Simulation summary

* Ni8Nb [I4/mmm]: PBEsol V/N 11.0 Å3/atom
* Al4Ti8CN3 [P-3m1], under uniaxial strain of -3% in the [1-100] direction: PBEsol V/N 12.8 Å3/atom
* AuIr3Y4 [P4/mmm], under uniaxial strain of +3% in the [100] direction: r2SCAN V/N 20.8 Å3/atom
* ZrNbSiGe [Pmmm], +1% biaxial strain in the (100) plane: PET-OMat-S (machine-learned potential) V/N 17.9 Å3/atom
* ordered K0.2Na0.8I [Immm]: HSE06 V/N 36.5 Å3/atom
* Al2Cu4NiTi [Pmmm], (010)-plane biaxial strain: +1%: SevenNet-0 (machine-learned potential) (remark: doubtful: it relaxed to a cell whose proportions differ from the given one's by over 8%) V/N 13.0 Å3/atom
* CZGS (Cu2ZnGeS4) [Ama2]: r2SCAN V/N 18.9 Å3/atom
* ordered Ga0.2Al0.8As0.2Sb0.8 [Imm2], 3 GPa: PBEsol V/N 26.6 Å3/atom